compound & space group & case & functional & remark & result & lab value \\
\hline
La4Ag3Au & P4/mmm, no. 123 & - & MACE-MPA-0 (machine-learned potential) & - & volume per atom 27.9 Å³ per atom & - \\
Cd2MgSSe2 & P-3m1 & - & r²SCAN & - & Voigt–Reuss–Hill shear modulus 38.30 GPa; Young's modulus (Voigt–Reuss–Hill average) 97.73 GPa; c11 124.5 GPa; c12 45.91 GPa; c13 47.40 GPa & - \\
Ba2IrAl & R3m, no. 160 & - & rev-vdW-DF2 & - & E_f -0.35 eV/atom & - \\
C4H14F2CoN2O6 & P21/c, no. 14 & - & GGA-PBEsol & - & lowest zone-center optical phonon frequency (negative if imaginary) 49.39 cm^-1 & - \\
TiVPb2S8 & P-3m1 & - & HSE06+D3(BJ) & doubtful: it includes the strain energy of another functional's geometry & E_f -0.63 eV/atom & - \\
Hf8In & I4/mmm & - & MACE-MPA-0 (machine-learned potential) & - & Voigt–Reuss–Hill shear modulus 41.57 GPa; Young's modulus (Voigt–Reuss–Hill average) 111.0 GPa; c11 173.4 GPa; c12 62.64 GPa; c13 101.5 GPa; c33 136.9 GPa & - \\
V4NO & I41md, no. 109 & - & GGA-PBEsol & - & theoretical density 6.210 g/cm³; ⟨dNN⟩ 1.927 Å; a 6.684 Å; unit-cell parameter c 5.597 Å; average distance from the V site to its 3 nearest neighbors 1.969 Å & - \\
In2BPAs2 & Pm, no. 6 & - & PET-OMAD-S (machine-learned potential) & - & E_f 0.08 eV/atom & - \\
BiVO3 & R3c, no. 161 & - & PBEsol+DMFT & - & largest persistent d-electron local moment in the paramagnet 1.935 μB; largest instantaneous d-shell moment m_inst 2.135 μB & - \\
ordered RbPbAs0.5P0.5 & R3m, no. 160 & - & HSE & - & theoretical density 5.518 g/cm³; ⟨dNN⟩ 2.970 Å; a 4.248 Å; unit-cell parameter c 39.93 Å; average distance from the Rb site to its 3 nearest neighbors 3.341 Å & - \\
C3H12InN & R3m, no. 160 & - & SCAN+rVV10 & doubtful: it relaxed to a cell whose proportions differ from the given one's by over 8% & electron effective mass 2.97 m₀ & - \\
C24H15F6O8AsS8 & P-1, no. 2 & - & r2SCAN+rVV10 & - & volume per atom 11.2 Å³ per atom & - \\
Pt3Ni5 & P4/mmm, no. 123 & - & r²SCAN & - & magnetization M 0.61 Bohr magnetons per atom & - \\
Na2YScTe4 & P2/m, no. 10 & - & B1WC & - & volume per atom 29.4 Å³ per atom & - \\
Zr3PtS6Se2 & P3m1, no. 156 & - & B3PW91 & - & calculated energy band gap 1.51 eV & - \\
stannite Cu2HgGeS4 & I-42m, no. 121 & under biaxial strain of -1% in the (110) plane & HSE & - & calculated lowest direct bandgap 1.172 eV; strain-induced change in total energy 1.675 meV/atom; avg. in-plane stress (+ = tension) -1.338 GPa & unstrained Cu2HgGeS4 (high-temperature orthorhombic, Pmn21): band gap 1.6 eV \\